UAsSb [P4/nmm], neutral Sb-on-As antisite, 24-atom cell | DFT-r2SCAN | N(E) within ~0.4 eV of E_F: 1.057 states/eV per atom | DOS spin polarization near E_F: -15.38 % | max. atomic spin moment m_s: 2.063 μB
monoclinic Y5S6 [C2/m] | LAK | N(E) within ~0.4 eV of E_F: 0.355 states/eV per atom
tetragonal LaMo2Si2C [P4/mmm], Al on the Si site, 1 out of 8 | OFR2 | N(E) within ~0.4 eV of E_F: 0.513 states/eV per atom
monoclinic Cu2GeTe3 [Cm], Pt on the Cu site, 1 out of 10 | r²SCAN+SOC | N(E) within ~0.4 eV of E_F: 0.256 states/eV per atom
tetragonal Sr2Pd4Zn3Al [P-4m2], Tl on the Al site, 1 out of 4 | MS-PBEl | N(E) within ~0.4 eV of E_F: 0.401 states/eV per atom
Ir5Ge7 [I4mm], neutral Ge-on-Ir antisite (10-fold site), 36-atom cell | DFT-PBEsol | N(E) within ~0.4 eV of E_F: 0.228 states/eV per atom
Ba2Ir3AgSn4 [C222], Bi substituting for Sn (site 1 of 3), 1 in 12 | r²SCAN+SOC | N(E) within ~0.4 eV of E_F: 0.641 states/eV per atom
Y6As2SbBi3 [P-1] | r²SCAN+SOC | N(E) within ~0.4 eV of E_F: 0.162 states/eV per atom
tetragonal ordered ScCu2Ga1.5Al0.5 [P-4m2], Mn on the Cu site (site 1 of 3), 1 out of 16 | DFT-PBEsol | N(E) within ~0.4 eV of E_F: 0.540 states/eV per atom | DOS spin polarization near E_F: -1.30 % | total spin magnetic moment of the cell: 3.048 μB | max. atomic spin moment m_s: 3.008 μB
TaNbC2 [P31m] | MVS | N(E) within ~0.4 eV of E_F: 0.443 states/eV per atom
NiAs-type AlAs | DFT-r2SCAN | N(E) within ~0.4 eV of E_F: 0.184 states/eV per atom
post-perovskite CaIrO3, Bi on the Ir site, 1 out of 6 | DFT-PBEsol | N(E) within ~0.4 eV of E_F: 0.456 states/eV per atom
CaCu2Zn2 [I4/mmm] | HISS | N(E) within ~0.4 eV of E_F: 0.352 states/eV per atom
hexagonal Sb2Te [P-3m1], Ag on the Sb site (site 3 of 3), 16.7% Ag-doped | rVV10 | N(E) within ~0.4 eV of E_F: 0.534 states/eV per atom
monoclinic Ca2Al3Si4 [P2_1], Na on the Ca site (site 1 of 2), 1 out of 8 | DFT-HSE06 | N(E) within ~0.4 eV of E_F: 0.270 states/eV per atom
Pt4Cu2Al9 [P-1], neutral Cu-on-Pt antisite (next to 8 Al, 1 Cu and 2 Pt), 30-atom cell | DFT-r2SCAN | N(E) within ~0.4 eV of E_F: 0.204 states/eV per atom